| Crystal | System | Theory | Remark | Result |
|---|---|---|---|---|
| adlayer of CHC on Si-terminated IrSi(011) (axes b < a < c) | lateral cell area: 1.57 nm² | rev-vdW-DF2 | not checked against measurements | mean formation energy per adsorbate (0.6 per nm², against CH4(g) and H2(g)) 3.19 eV; mean formation energy per adsorbate (2.5 per nm², against CH4(g) and H2(g)) 3.13 eV; mean formation energy per adsorbate (10.2 per nm², against CH4(g) and H2(g)) 3.80 eV |
| an adlayer of atomic P on Ni/Si-terminated NiSi(111) | 1.16 nm² cell | r2SCAN+rVV10//rev-vdW-DF2 | not checked against measurements | mean formation energy per adsorbate (0.9 per nm², against PH3(g) and H2(g)) -1.30 eV; mean formation energy per adsorbate (2.6 per nm², against PH3(g) and H2(g)) -1.27 eV; mean formation energy per adsorbate (5.2 per nm², against PH3(g) and H2(g)) -1.03 eV; mean formation energy per adsorbate (7.8 per nm², against PH3(g) and H2(g)) -0.83 eV; mean formation energy per adsorbate (10.4 per nm², against PH3(g) and H2(g)) -0.65 eV; mean formation energy per adsorbate (13.0 per nm², against PH3(g) and H2(g)) -0.51 eV |
| atomic Br adlayer on Al-terminated Al$_3$Ti(110) | lateral cell area: 1.4 nm² | optB88-vdW//rev-vdW-DF2 | not checked against measurements; the surface itself rearranges; at best metastable in rev-vdW-DF2; may be far too high, as forms that rebuild the surface were set aside | mean formation energy per adsorbate (9.3 per nm², against Br2(g)) -1.76 eV |
| an adlayer of acac on Al/Sc-terminated Al3Sc(111) | 2.03 nm² cell, acac: acetylacetonate | r2SCAN+rVV10//rev-vdW-DF2 | not checked against measurements | mean formation energy per adsorbate (3.9 per nm², against CH4(g), H2O(g) and H2(g)) 4.24 eV |